Simulation summary

[r2SCAN+rVV10//rev-vdW-DF2] BN (boron nitride) (P-6m2) (remark: not checked against measurements): ΔGf(200 °C) in the harmonic approximation, relative to α-B and N2(g) at 1 bar = -1.154 eV per atom, ΔGf(300 °C) in the harmonic approximation, relative to α-B and N2(g) at 1 bar = -1.108 eV per atom, ΔGf(400 °C) in the harmonic approximation, relative to α-B and N2(g) at 1 bar = -1.062 eV per atom
[optB88-vdW//rev-vdW-DF2] Ti3P (P4_2/n) (remark: not checked against measurements): free energy of formation from the elements (solid Ti + black phosphorus) at 200 °C, harmonic approximation = -0.834 eV per atom, free energy of formation from the elements (solid Ti + black phosphorus) at 300 °C, harmonic approximation = -0.828 eV per atom, free energy of formation from the elements (solid Ti + black phosphorus) at 400 °C, harmonic approximation = -0.823 eV per atom
[rev-vdW-DF2] NiO (nickel monoxide) (R-3m) (remark: not checked against measurements; open d shells are described poorly without a U): Gf at 200 °C vs. solid Ni and O2 gas at 1 bar (harmonic) = -0.534 eV per atom, Gf at 300 °C vs. solid Ni and O2 gas at 1 bar (harmonic) = -0.491 eV per atom, Gf at 400 °C vs. solid Ni and O2 gas at 1 bar (harmonic) = -0.448 eV per atom
[r2SCAN+rVV10//rev-vdW-DF2] Magnéli phase Ti6O11 (remark: not checked against measurements; has imaginary modes; its phonons are doubtful; open d shells are described poorly without a U; a lower electronic state may exist): Gf at 200 °C vs. solid Ti and O2 gas at 1 bar (harmonic) = -3.055 eV per atom, Gf at 300 °C vs. solid Ti and O2 gas at 1 bar (harmonic) = -2.995 eV per atom, Gf at 400 °C vs. solid Ti and O2 gas at 1 bar (harmonic) = -2.937 eV per atom
[r2SCAN+rVV10//rev-vdW-DF2] NbBr4 (niobium(IV) bromide) (C2/m) (remark: not checked against measurements): Gf at 200 °C vs. solid Nb and Br2 gas at 1 bar (harmonic) = -0.976 eV per atom, Gf at 300 °C vs. solid Nb and Br2 gas at 1 bar (harmonic) = -0.913 eV per atom, Gf at 400 °C vs. solid Nb and Br2 gas at 1 bar (harmonic) = -0.850 eV per atom
[optB88-vdW//rev-vdW-DF2] WO2Cl2 (tungsten dioxydichloride) (Pmc2_1) (remark: not checked against measurements; has imaginary modes): harmonic-approximation Gibbs energy of formation, T = 200 °C, references solid W, p(O2) = 1 bar and p(Cl2) = 1 bar = -1.488 eV per atom, harmonic-approximation Gibbs energy of formation, T = 300 °C, references solid W, p(O2) = 1 bar and p(Cl2) = 1 bar = -1.423 eV per atom, harmonic-approximation Gibbs energy of formation, T = 400 °C, references solid W, p(O2) = 1 bar and p(Cl2) = 1 bar = -1.359 eV per atom
[RPBE//rev-vdW-DF2] TiZn16 (Cmcm) (remark: not checked against measurements): Gf at 200 °C (harmonic phonon calculation) = -0.042 eV per atom, Gf at 300 °C (harmonic phonon calculation) = -0.040 eV per atom, Gf at 400 °C (harmonic phonon calculation) = -0.038 eV per atom
[RPBE//rev-vdW-DF2] Pt6Si5 (P2_1/m) (remark: not checked against measurements): Gf at 200 °C (harmonic phonon calculation) = -0.669 eV per atom, Gf at 300 °C (harmonic phonon calculation) = -0.670 eV per atom, Gf at 400 °C (harmonic phonon calculation) = -0.672 eV per atom
[RPBE//rev-vdW-DF2] Mo5Al22 (Fdd2) (remark: not checked against measurements): Gf at 200 °C (harmonic phonon calculation) = -0.224 eV per atom, Gf at 300 °C (harmonic phonon calculation) = -0.219 eV per atom, Gf at 400 °C (harmonic phonon calculation) = -0.215 eV per atom
[r2SCAN+rVV10//rev-vdW-DF2] Ti6O (P-31c) (remark: not checked against measurements): Gf at 200 °C vs. solid Ti and O2 gas at 1 bar (harmonic) = -0.838 eV per atom, Gf at 300 °C vs. solid Ti and O2 gas at 1 bar (harmonic) = -0.821 eV per atom, Gf at 400 °C vs. solid Ti and O2 gas at 1 bar (harmonic) = -0.805 eV per atom
[RPBE//rev-vdW-DF2] WOI3 (Pnnm) (remark: not checked against measurements; open d shells are described poorly without a U): harmonic-approximation Gibbs energy of formation, T = 200 °C, references solid W, p(O2) = 1 bar and p(I2) = 1 bar = -0.276 eV per atom, harmonic-approximation Gibbs energy of formation, T = 300 °C, references solid W, p(O2) = 1 bar and p(I2) = 1 bar = -0.212 eV per atom, harmonic-approximation Gibbs energy of formation, T = 400 °C, references solid W, p(O2) = 1 bar and p(I2) = 1 bar = -0.148 eV per atom
[optB88-vdW//rev-vdW-DF2] V6Si5 (Ibam) (remark: not checked against measurements): Gf at 200 °C (harmonic phonon calculation) = -0.415 eV per atom, Gf at 300 °C (harmonic phonon calculation) = -0.410 eV per atom, Gf at 400 °C (harmonic phonon calculation) = -0.405 eV per atom
[rev-vdW-DF2] monoclinic hafnium dioxide (remark: not checked against measurements): Gf at 200 °C vs. solid Hf and O2 gas at 1 bar (harmonic) = -3.338 eV per atom, Gf at 300 °C vs. solid Hf and O2 gas at 1 bar (harmonic) = -3.274 eV per atom, Gf at 400 °C vs. solid Hf and O2 gas at 1 bar (harmonic) = -3.210 eV per atom
[r2SCAN+rVV10//rev-vdW-DF2] tetragonal Ni12P5 (remark: not checked against measurements; has imaginary modes): free energy of formation from the elements (solid Ni + black phosphorus) at 200 °C, harmonic approximation = -0.510 eV per atom, free energy of formation from the elements (solid Ni + black phosphorus) at 300 °C, harmonic approximation = -0.513 eV per atom, free energy of formation from the elements (solid Ni + black phosphorus) at 400 °C, harmonic approximation = -0.516 eV per atom
[r2SCAN+rVV10//rev-vdW-DF2] Nb3Br8 (R-3m) (remark: not checked against measurements; open d shells are described poorly without a U): Gf at 200 °C vs. solid Nb and Br2 gas at 1 bar (harmonic) = -1.026 eV per atom, Gf at 300 °C vs. solid Nb and Br2 gas at 1 bar (harmonic) = -0.963 eV per atom, Gf at 400 °C vs. solid Nb and Br2 gas at 1 bar (harmonic) = -0.901 eV per atom
[optB88-vdW//rev-vdW-DF2] MoCl5 (P-1) (remark: not checked against measurements; has imaginary modes; open d shells are described poorly without a U): Gf at 200 °C vs. solid Mo and Cl2 gas at 1 bar (harmonic) = -0.756 eV per atom, Gf at 300 °C vs. solid Mo and Cl2 gas at 1 bar (harmonic) = -0.695 eV per atom, Gf at 400 °C vs. solid Mo and Cl2 gas at 1 bar (harmonic) = -0.634 eV per atom
[r2SCAN+rVV10//rev-vdW-DF2] γ-copper monochloride (remark: not checked against measurements; has imaginary modes): Gf at 200 °C vs. solid Cu and Cl2 gas at 1 bar (harmonic) = -0.440 eV per atom, Gf at 300 °C vs. solid Cu and Cl2 gas at 1 bar (harmonic) = -0.413 eV per atom, Gf at 400 °C vs. solid Cu and Cl2 gas at 1 bar (harmonic) = -0.387 eV per atom
[r2SCAN+rVV10//rev-vdW-DF2] L12 AlZr3 (remark: not checked against measurements): Gf at 200 °C (harmonic phonon calculation) = -0.308 eV per atom, Gf at 300 °C (harmonic phonon calculation) = -0.305 eV per atom, Gf at 400 °C (harmonic phonon calculation) = -0.302 eV per atom
[RPBE//rev-vdW-DF2] tetragonal Mo5Si3 (I4/mcm) (remark: not checked against measurements): Gf at 200 °C (harmonic phonon calculation) = -0.386 eV per atom, Gf at 300 °C (harmonic phonon calculation) = -0.386 eV per atom, Gf at 400 °C (harmonic phonon calculation) = -0.386 eV per atom
[optB88-vdW//rev-vdW-DF2] ScCl3 (scandium trichloride) (R-3) (remark: not checked against measurements; has imaginary modes): Gf at 200 °C vs. solid Sc and Cl2 gas at 1 bar (harmonic) = -2.106 eV per atom, Gf at 300 °C vs. solid Sc and Cl2 gas at 1 bar (harmonic) = -2.048 eV per atom, Gf at 400 °C vs. solid Sc and Cl2 gas at 1 bar (harmonic) = -1.990 eV per atom
[rev-vdW-DF2] Sc3P2 (Pnma) (remark: not checked against measurements): free energy of formation from the elements (solid Sc + black phosphorus) at 200 °C, harmonic approximation = -1.329 eV per atom, free energy of formation from the elements (solid Sc + black phosphorus) at 300 °C, harmonic approximation = -1.324 eV per atom, free energy of formation from the elements (solid Sc + black phosphorus) at 400 °C, harmonic approximation = -1.320 eV per atom
[r2SCAN+rVV10//rev-vdW-DF2] HfB12 (hafnium dodecaboride) (Fm-3m) (remark: not checked against measurements): Gf at 200 °C (harmonic phonon calculation) = -0.213 eV per atom, Gf at 300 °C (harmonic phonon calculation) = -0.215 eV per atom, Gf at 400 °C (harmonic phonon calculation) = -0.217 eV per atom
[RPBE//rev-vdW-DF2] W3O8 (Pbam) (remark: not checked against measurements): Gf at 200 °C vs. solid W and O2 gas at 1 bar (harmonic) = -1.604 eV per atom, Gf at 300 °C vs. solid W and O2 gas at 1 bar (harmonic) = -1.538 eV per atom, Gf at 400 °C vs. solid W and O2 gas at 1 bar (harmonic) = -1.473 eV per atom
[r2SCAN+rVV10//rev-vdW-DF2] Zn13Rh (C2/m) (remark: not checked against measurements): Gf at 200 °C (harmonic phonon calculation) = -0.136 eV per atom, Gf at 300 °C (harmonic phonon calculation) = -0.135 eV per atom, Gf at 400 °C (harmonic phonon calculation) = -0.134 eV per atom